Q: What does DFT-HSE06 give for TiRuO4 (I4_1/a, No. 88)?
A: The computed bandgap energy is 1.68 eV.

Q: What does DFT-r2SCAN give for Cr3CoB2 (Fmm2, No. 42)?
A: The formation energy is -0.19 eV per atom.

Q: What does DFT-HSE06 give for NaMgAlIrO6 (R3, No. 146)?
A: The computed bandgap energy is 1.87 eV.

Q: What does DFT-HSE06 give for NiCoMnMo4B7N7SeS7Cl6 (P-3, No. 147)?
A: The computed minimum direct band gap is 1.86 eV.

Q: What does the RPA on formation and cohesion (on r²SCAN's orbitals) give for LiAlB4C4 (Cmce)?
A: The atomisation energy per atom within the random phase approximation (RPA) is 5.76 eV per atom and the RPA formation energy is -0.21 eV per atom.

Q: What does DFT-r2SCAN give for the (103) surface of LiSiBO4 (Pc)?
A: The surface energy γ is 1.05 J/m².

Q: What does DFT-r2SCAN give for Ta3B (R-3c, No. 167)?
A: The volume is 15.8 Å³/atom.

Q: What does r²SCAN+rVV10 give for Be6SiP2S (P-4m2, No. 115)?
A: The bulk modulus B0 is 97 GPa.

Q: What does r²SCAN+rVV10 give for V3AlBi (P21/m)?
A: The density is 6.93 g/cc, the signed distance to the hull of all other phases (positive above) is 89 meV per atom, the cohesive energy is 4.34 eV per atom and the N(EF) is 0.20 per eV per atom.

Q: What does DFT-r2SCAN give for LiV3O4 (I4_132, No. 214)?
A: The net spin moment is 0.00 μB/atom.

Task: estimate the r²SCAN+U result for Lu2MnVO6 (P2_1/c, No. 14).
Answer: net spin moment 0.60 μB/atom

Q: What does DFT-r2SCAN give for CsLiMgH4 (I4/mmm, No. 139)?
A: The volume is 14.1 Å³/atom.

Task: estimate the r²SCAN+U result for CuTiO2 (C2/m, No. 12).
Answer: volume 12.0 Å³/atom

Q: What does DFT-r2SCAN give for La3MnFe2C6 (Amm2, No. 38)?
A: The net spin moment is 0.00 μB/atom.

Q: What does r²SCAN+rVV10 give for Au2ZrOSe4 (P2_1/m, No. 11)?
A: The volume is 22.2 Å³/atom.

Q: What does DFT-r2SCAN give for a (001)-oriented surface of LiLa4ScTiO10 (P2_1, No. 4)?
A: The ionisation energy is 4.62 eV.

Task: estimate the BEEF-vdW against the same mixture relaxed again result for ScNi4Si3 (Pmmn, No. 59) (compare: mixture).
Answer: ΔE vs. competing-phase mixture (BEEF-vdW) 3 meV per atom

Q: What does DFT-r2SCAN give for BaMoAgP3 (P-1, No. 2)?
A: The volume is 20.6 Å³/atom.

Task: estimate the r²SCAN+U+rVV10 result for Mg2O(SO4) (I4_1/amd, No. 141).
Answer: density 3.03 g/cc

Q: What does DFT-r2SCAN give for Cu2C (Cmmm, No. 65)?
A: The formation energy is 0.53 eV per atom.

Task: estimate the DFT-r2SCAN result for CdZnTe2 (I-42d, No. 122).
Answer: density 5.67 g/cc, signed distance to the hull of all other phases (positive above) 5 meV per atom and cohesive energy 2.33 eV per atom

Task: estimate the r²SCAN+rVV10 result for SnSiF (P2/c, No. 13).
Answer: density 4.46 g/cc, signed distance to the hull of all other phases (positive above) 98 meV per atom, cohesive energy 4.38 eV per atom and N(EF) 0.19 per eV per atom

Task: estimate the DFT-r2SCAN result for Li4CoFeS4 (Cm, No. 8).
Answer: bulk modulus B0 43 GPa

Q: What does DFT-r2SCAN give for the (21-30) surface of wurtzite LiBr (P63mc)?
A: The surface energy γ is 0.21 J/m².

Task: estimate the DFT-r2SCAN result for a (10-11)-oriented surface of Zr2SbP (P6_3/mmc, No. 194).
Answer: E_vac − EF 4.42 eV

Task: estimate the DFT-r2SCAN result for In2IrO5 (Pnma, No. 62).
Answer: density 8.59 g/cc, signed distance to the hull of all other phases (positive above) 139 meV per atom, cohesive energy 4.64 eV per atom and N(EF) 0.21 per eV per atom

Task: estimate the DFT-r2SCAN result for Ga6Se (P4/mmm, No. 123).
Answer: volume 20.4 Å³/atom

Q: What does DFT-r2SCAN give for BaMn3Se4 (Cm, No. 8)?
A: The volume is 27.1 Å³/atom.

Experimentally, SrCO3 (Pnma) has a density of 3.7 g/cm³ (288 to 298 K).
Task: estimate the r²SCAN+U result for calcite-type SrCO3.
Answer: density 3.40 g/cc

Q: What does r²SCAN+rVV10 give for Ba3Mn4Zn4As4Te5 (I-4m2, No. 119)?
A: The net spin moment is 0.00 μB/atom.

Task: estimate the DFT-HSE06 result for Ca4Pd3RhF16 (P-1, No. 2).
Answer: formation energy -2.73 eV per atom

When NiMn2O4 (phase not stated) is measured, the saturation moment per atom is 0.25 μB (4.2 K, cation distribution parameter y = 0.93).
Q: What does r²SCAN+U give for NiMn2O4 (P2/m, No. 10)?
A: The largest site-resolved magnetic moment is 4.22 Bohr magnetons, the magnetization is 0.92 T and the min(E_non-FM) − EFM is -59 meV per magnetic atom.